Simulation summary

r²SCAN+rVV10 predicts that a (100) slab of Bi3PS3 in P21/m (top layer S, then Bi) has a lowest empty surface level below the bottom of the conduction band of 0.17 eV and an isotropic part of the surface stress tensor (positive for tension) of 0.6 N/m.
HSE06 hybrid DFT gives F on O's site next to interstitial H in HfZrO4 in Pc (an ordered alloy) a (0/2+) defect level above the top of the valence band of 3.81 eV, a (0/2+) defect level below the bottom of the conduction band of 1.78 eV, a (2-/0) defect level above the top of the valence band of 5.06 eV and a (2-/0) defect level below the bottom of the conduction band of 0.52 eV.
HSE06 hybrid DFT gives the (101) surface of MgGeSb2 in I-42d (ending in half a plane of Sb over Mg, from the bulk band edges) a CBM depth below vacuum of 3.54 eV.
r²SCAN with HSE06 band edges gives Li on the Sr site in Sr3Ga4O9 in P-1 (2i site at (0.06, 0.05, 0.19)) a 0–0 transition energy for electron capture starting from charge state 0 of 2.90 eV, a relaxation energy E_rel (electron capture, initial charge 0) of 1.13 eV, a ⟨ħω⟩ (e⁻ capture, initial q = 0) of 49 meV, a lower bound on the HR factor for electron capture at charge 0 of 23.1, a classical nonradiative multiphonon (NMP) barrier for electron capture in charge state 0 of 0.69 eV and an emission peak energy for radiative electron capture in charge state 0 of 1.77 eV.
r2SCAN meta-GGA gives interstitial Ag diffusion in Si2N2O (orthorhombic, net charge 0, unpaired electrons: 1) (remark: this method missed its lab check) a barrier height for migration in the [0 0 1] direction of 0.48 eV.
r²SCAN+rVV10 gives a (010) slab of BiSbO3 in Pnnm (top layer Bi, then O) an energy per unit area to cleave the crystal of 25.3 meV/Å² and an isotropic part of the surface stress tensor (positive for tension) of 0.3 N/m.
r2SCAN meta-GGA gives the (001) surface of CaPt2Ge2 in P4/nmm (ending in Ge over 2 Pt) a workfunction of 4.53 eV.
r2SCAN meta-GGA gives a (10-10) slab of θ-Ni2Si in P63/mmc (top layer a half-occupied layer of Ni, then NiSi) a specific surface energy of 2.16 J/m^2.